formula	space group	theory	static relative permittivity
K2HgO2	I4/mmm	GGA-PBEsol	6.5